DFT results

formula & symmetry & measured & functional & result \\
\hline
Ca$_{23}$CrHf$_{4}$O$_{32}$ & P2/m & - & r²SCAN0 & volumetric mass density 4.29 g/cm3; decomposition energy (negative if stable) 31 meV per atom \\
Magnéli phase V$_{6}$O$_{11}$ & - & - & r²SCAN+rVV10 & volumetric mass density 4.76 g/cm3; decomposition energy (negative if stable) 0 meV per atom; E$_{coh}$ per atom 6.30 eV/atom; DOS at the Fermi level 0.28 per eV per atom \\
BaSrPrNbO6 & P-1 & - & r²SCAN+rVV10 & volumetric mass density 5.99 g/cm3; decomposition energy (negative if stable) 20 meV per atom \\
MnFeAl$_{4}$ & Cmmm & - & r2SCAN & volumetric mass density 4.42 g/cm3; E$_{coh}$ per atom 3.91 eV/atom; DOS at the Fermi level 0.293 per eV per atom \\
B16TeSe15 & Cm & - & r²SCAN+D4 & volumetric mass density 4.63 g/cm3; decomposition energy (negative if stable) 32 meV per atom \\
Bi$_{2}$OSe$_{2}$ & P4/nmm & - & rev-vdW-DF2 & volumetric mass density 8.08 g/cm3; decomposition energy (negative if stable) 36 meV per atom \\
TlCu(SO$_{4}$)(OH) & P2$_{1}$/m & - & r²SCAN+U+rVV10 & volumetric mass density 5.62 g/cm3; decomposition energy (negative if stable) -8 meV per atom \\
CdC$_{6}$H$_{9}$N$_{9}$·3H$_{2}$O & Cc & - & r²SCAN+rVV10 & volumetric mass density 2.07 g/cm3; decomposition energy (negative if stable) 181 meV per atom; E$_{coh}$ per atom 4.23 eV/atom \\
Ba6CuAg & P-31c & - & r2SCAN & volumetric mass density 3.83 g/cm3; E$_{coh}$ per atom 2.40 eV/atom; DOS at the Fermi level 0.97 per eV per atom \\
CaB$_{2}$C$_{6}$ & Cccm & - & r2SCAN & volumetric mass density 2.14 g/cm3; E$_{coh}$ per atom 6.90 eV/atom; DOS at the Fermi level 0.003 per eV per atom \\
Ba$_{2}$InSbTe$_{5}$ & Pnma & Ba2InSbTe5 (orthorhombic): density 6 g/cm³ (153 K, calculated from X-ray cell) & r2SCAN & volumetric mass density 5.53 g/cm3; decomposition energy (negative if stable) 18 meV per atom; E$_{coh}$ per atom 3.38 eV/atom \\
La3AgSnS7 & P63 & density 5.158 g/cm³ (hexagonal, calculated from lattice parameters) & r2SCAN & volumetric mass density 5.01 g/cm3; decomposition energy (negative if stable) -16 meV per atom; E$_{coh}$ per atom 4.96 eV/atom \\